CdSO4·H2O (P21/c), at 300 kelvin by r2SCAN meta-GGA → lattice thermal conductivity (a) 1.9 W/(m K), lattice thermal conductivity (b) 1.6 W/(m K), lattice thermal conductivity (c) 1.2 W/(m K)
wurtzite MgO (P63mc), at 600 kelvin by r2SCAN meta-GGA → lattice thermal conductivity 50 W/(m K), isotopically pure lattice thermal conductivity 52 W/(m K), lattice thermal conductivity in 100 nm grains 36 W/(m K), lattice thermal diffusivity 16 mm²/s, isochoric heat capacity 3.22 MJ/(m³ K), heat capacity weighted anharmonic linewidth percent of frequency 1.2
Nd3Au3Bi4 (I-43d), at 300 K by r²SCAN+rVV10 → lattice thermal conductivity 1.4 W/(m K), isotopically pure lattice thermal conductivity 1.5 W/(m K), lattice thermal conductivity in 100 nm grains 0.94 W/(m K), lattice thermal diffusivity 0.93 mm²/s, isochoric heat capacity 1.53 MJ/(m³ K), heat capacity weighted anharmonic linewidth percent of frequency 1.5
SrRuSbO6 (P312), at 300 K by r2SCAN meta-GGA → lattice thermal conductivity (a) 9.8 W/(m K), lattice thermal conductivity (b) 9.8 W/(m K), lattice thermal conductivity (c) 4.3 W/(m K)
antiperovskite BiNSr3, at 600 kelvin by r²SCAN+rVV10 → lattice thermal conductivity 1.5 W/(m K), isotopically pure lattice thermal conductivity 1.5 W/(m K), lattice thermal conductivity in 100 nm grains 1.3 W/(m K), lattice thermal diffusivity 1.0 mm²/s, isochoric heat capacity 1.45 MJ/(m³ K), heat capacity weighted anharmonic linewidth percent of frequency 7.2
Cu2FeS8Sn3 (R-3m), at 300 kelvin by r2SCAN meta-GGA → lattice thermal conductivity 3.5 W/(m K), isotopically pure lattice thermal conductivity 3.6 W/(m K), lattice thermal conductivity in 100 nm grains 2.1 W/(m K), lattice thermal diffusivity 1.9 mm²/s, isochoric heat capacity 1.90 MJ/(m³ K), heat capacity weighted anharmonic linewidth percent of frequency 3.3
Cl2Eu2O3Si (I4/m), at 300 kelvin by r2SCAN meta-GGA → lattice thermal conductivity (a) 0.74 W/(m K), lattice thermal conductivity (b) 0.74 W/(m K), lattice thermal conductivity (c) 0.83 W/(m K)
CdSnTe4Tl2 (I-42m), at 300 kelvin by r²SCAN+rVV10 → lattice thermal conductivity (a) 0.26 W/(m K), lattice thermal conductivity (b) 0.26 W/(m K), lattice thermal conductivity (c) 0.63 W/(m K)